Computed values

* W(CO)6 adsorbed on bare Rh(111), coverage 1.01 per nm², intact: r2SCAN+rVV10 (remark: at best metastable, as a reacted form is lower in r2SCAN+rVV10) closest-contact distance between adsorbate O and surface Rh atoms not bonded to each other 2.79 angstrom